compound & case & theory & remark & result \\
\hline
single NbOBr2 sheet adopting the NbOI2 crystal structure & +1% in-plane biaxial strain, relaxed starting from a polar phase & r2SCAN & not checked against measurements & lattice constant along the metal-oxygen chain axis 3.924 Å; lattice constant along the halogen-bridged axis 7.103 Å; distance between the top and bottom atomic planes 4.18 Å; metal dimerization (long minus short metal-metal distance across the halogen bridges) 1.033 Å; in-plane component of the 2D polarization 172 pC/m; effective charge from the dipole moment per metal atom divided by its polar displacement 9.2 e \\
an NbOI2-type monolayer of NbOI2 & at -4% biaxial strain, relaxed from a polar start & r2SCAN+rVV10 & not checked against measurements; it has no polar well & lattice constant along the metal-oxygen chain axis 3.738 Å; lattice constant along the halogen-bridged axis 7.211 Å; distance between the top and bottom atomic planes 4.66 Å; metal dimerization (long minus short metal-metal distance across the halogen bridges) 1.187 Å; 2D stress along the metal-oxygen chain axis (positive if tensile) -9.24 N/m; 2D stress along the halogen-bridged axis (positive if tensile) -3.47 N/m \\